{"formula": "cubic Ba3GeO5", "sg": "P-43m", "xc": "r²SCAN + spin-orbit coupling", "SO split-off energy [eV]": 0.022, "SOC-induced valence-band spin splitting [meV]": 0.00, "spin splitting Δ_CB [meV]": 0.00}
{"formula": "SrCa3O4", "sg": "Pm-3m", "xc": "r²SCAN + spin-orbit coupling", "SO split-off energy [eV]": 0.10, "SOC-induced valence-band spin splitting [meV]": 0.00, "valence-band linear Rashba/Dresselhaus spin-splitting coefficient [eV Å]": 0.00, "conduction-band split-off energy [eV]": 0.004, "spin splitting Δ_CB [meV]": 0.00}
{"formula": "cubic potassium niobium oxide", "sg": "Pm-3m", "xc": "r²SCAN + spin-orbit coupling", "SO split-off energy [eV]": 0.019, "SOC-induced valence-band spin splitting [meV]": 0.00, "valence-band linear Rashba/Dresselhaus spin-splitting coefficient [eV Å]": 0.00, "conduction-band split-off energy [eV]": 0.12, "spin splitting Δ_CB [meV]": 0.00}
{"formula": "cubic Ba2ScAsO6", "sg": "Fm-3m", "xc": "r²SCAN + spin-orbit coupling", "SO split-off energy [eV]": 0.018, "SOC-induced valence-band spin splitting [meV]": 0.00, "valence-band linear Rashba/Dresselhaus spin-splitting coefficient [eV Å]": 0.00, "spin splitting Δ_CB [meV]": 0.00, "conduction-band spin-splitting constant α [eV Å]": 0.00}
{"formula": "rhombohedral NaAcTe2", "sg": "R-3m", "xc": "r²SCAN + spin-orbit coupling", "SO split-off energy [eV]": 0.88, "SOC-induced valence-band spin splitting [meV]": 0.00, "valence-band linear Rashba/Dresselhaus spin-splitting coefficient [eV Å]": 0.00, "spin splitting Δ_CB [meV]": 0.00, "conduction-band spin-splitting constant α [eV Å]": 0.00}
{"formula": "trigonal Ac(OH)S", "sg": "P3m1", "xc": "r²SCAN + spin-orbit coupling", "SO split-off energy [eV]": 0.33, "SOC-induced valence-band spin splitting [meV]": 0.00, "spin splitting Δ_CB [meV]": 3, "conduction-band spin-splitting constant α [eV Å]": 0.17}
{"formula": "rhombohedral ordered Ba0.5Ca0.5Se", "sg": "R-3m", "xc": "r²SCAN + spin-orbit coupling", "SO split-off energy [eV]": 0.40, "SOC-induced valence-band spin splitting [meV]": 0.00, "valence-band linear Rashba/Dresselhaus spin-splitting coefficient [eV Å]": 0.00, "spin splitting Δ_CB [meV]": 0.00, "conduction-band spin-splitting constant α [eV Å]": 0.00}
{"formula": "cubic ordered In0.875Al0.125As", "sg": "F-43m", "xc": "r²SCAN + spin-orbit coupling", "SO split-off energy [eV]": 0.33, "SOC-induced valence-band spin splitting [meV]": 0.00, "spin splitting Δ_CB [meV]": 0.00}
{"formula": "tetragonal ordered InSb0.5P0.5", "sg": "I-42d", "xc": "r²SCAN + spin-orbit coupling", "SO split-off energy [eV]": 0.42, "SOC-induced valence-band spin splitting [meV]": 1, "valence-band linear Rashba/Dresselhaus spin-splitting coefficient [eV Å]": 0.14, "spin splitting Δ_CB [meV]": 0.00}
{"formula": "tetragonal ordered BeTe0.75Se0.25", "sg": "P-4m2", "xc": "r²SCAN + spin-orbit coupling", "SO split-off energy [eV]": 0.84, "SOC-induced valence-band spin splitting [meV]": 0.00, "spin splitting Δ_CB [meV]": 0.00}
{"formula": "monoclinic MgGa2Te2Se2", "sg": "C2", "xc": "r²SCAN + spin-orbit coupling", "SO split-off energy [eV]": 0.64, "SOC-induced valence-band spin splitting [meV]": 0.00, "valence-band linear Rashba/Dresselhaus spin-splitting coefficient [eV Å]": 0.11, "spin splitting Δ_CB [meV]": 0.00, "conduction-band spin-splitting constant α [eV Å]": 0.23}
{"formula": "tetragonal lanthanum scandium oxide", "sg": "I4/mcm", "xc": "r²SCAN + spin-orbit coupling", "SO split-off energy [eV]": 0.061, "SOC-induced valence-band spin splitting [meV]": 0.00, "valence-band linear Rashba/Dresselhaus spin-splitting coefficient [eV Å]": 0.00, "spin splitting Δ_CB [meV]": 0.00, "conduction-band spin-splitting constant α [eV Å]": 0.00}